Computed values

Mo$_{2}$Ta$_{5}$(0001) slab in R$\bar{3}$m, 6.5 Å slab by r2SCAN+SOC -> WF 3.64 eV
ScSH(11$\bar{2}$0) slab in P$\bar{6}$m2, 6.9 Å slab by DFT-LDA (remark: doubtful: it includes the strain energy of another functional's geometry) -> γ$_{surf}$ 1.46 J m-2
Pb$_{3}$CaGe$_{2}$O$_{8}$ in C2 by GGA-PBEsol -> density 7.353 g/cm3, mean nearest-neighbor separation 1.947 Å, length of lattice vector a 6.875 Å, unit cell dimension b 9.751 Å, cell length c 6.895 Å, cell angle beta (conventional cell) 114.0 °
GaAl$_{3}$P$_{2}$Sb$_{2}$ in Pm by HSE -> calculated band gap E$_{g}$ 0.78 eV
SnNiAuIn(010) slab in C2/m, 10.3 Å slab by HSEsol -> WF 4.59 eV
Zn$_{2}$HgCdS$_{4}$ in Cm by GGA-PBEsol -> V/N 22.1 Å^3/atom
SnAg$_{2}$Se$_{3}$(010) slab in Cmc2$_{1}$, 7.3 Å slab by HSEsol -> calculated E$_{g}$^dir 1.605 eV
WCa$_{2}$O$_{5}$(001) slab in C2, 16.1 Å slab by HSEsol -> calculated band gap E$_{g}$ 5.03 eV
orthorhombic PbCsCl$_{3}$ in Pnma by DD-r2SCANH -> calculated widest gap in the density of states around E$_{F}$ 4.538 eV, calculated energy gap between occupied and unoccupied states 4.538 eV
Ba2TiRuO6 in Cmmm by HISS -> highest spin moment of any atom 1.322 Bohr magnetons
TiTaAl2C4 in C2/m, (010) surface, 4.6 Å film by DFT-LDA -> electronic density of states near the Fermi level (within about 0.2 eV) 0.512 states/eV per atom
Be2HgZnSe4 (beryllium mercury zinc selenide) in #8 by GGA-PBEsol -> electron effective mass m* 0.10 m_0
Pt$_{2}$SSe$_{2}$Te in P2$_{1}$, two-dimensional (2D) nanosheet, 4 ML by r2SCAN+rVV10 (remark: doubtful) -> electron affinity 5.41 eV
NaNiO2 in Pmmn, (100) surface, 8.4 Å film by r²SCAN -> mean nearest-neighbor separation 1.940 Å, slab thickness d between the centres of the outermost atoms 7.212 Å, separation of the closest pair of atoms 1.740 Å
NbHf$_{3}$VC$_{5}$, (010) slab, about 9 Å thick, orientation given in the ordered crystal's axes, with titanium in place of the outermost niobium by r²SCAN -> WF 3.92 eV
Pd$_{2}$YLa in P4/mmm, neutral hydrogen interstitial, 32-atom supercell by GGA-PBEsol -> electronic density of states near the Fermi level (within about 0.4 eV) 0.776 states/eV per atom
FeTa$_{5}$(101) slab in P4/mmm, 6.0 Å slab by EAM (force field) -> γ$_{surf}$ 2.57 J m-2
MgBe2P2 in P-3m1, (11-20) surface, 5.4 Å film by SevenNet-0+D3(BJ) (machine-learned potential) -> γ$_{surf}$ 1.30 J m-2
ScMgS$_{2}$(11$\bar{2}$0) slab in R$\bar{3}$m, 5.4 Å slab by GGA-PBEsol -> electronic density of states near the Fermi level (within about 0.2 eV) 0.684 states/eV per atom
PtRhFeMg in F$\bar{4}$3m, zinc at the rhodium position, on 1 of 8 sublattice sites by r²SCAN -> length of lattice vector a 6.123 Å, avg. dopant–NN distance (8 neighbors) 2.671 Å, lattice volume change on a per-atom basis 0.413 %
Hf3NbN4 in R-3m, Bi substituting for Nb, 1 in 4 by r2SCAN+SOC -> substitution energy 6.96 eV
ZnAl3, (110) film, about 8 Å thick ({100} on the underlying cubic axes), with Cd for the outermost Al by r²SCAN -> WF 4.25 eV
ZnYMgCa in P4mm by DFT-LDA -> electronic density of states near the Fermi level (within about 0.2 eV) 0.898 states/eV per atom, Fermi-surface average of v$_{F}$ 2.753 10⁵ m/s
MoN in P6$_{3}$/mmc, rhodium at the molybdenum position (site 1 of 2), on 1 of 16 sublattice sites by PET-OMAD-S (machine-learned potential) (remark: doubtful) -> substitution energy 2.19 eV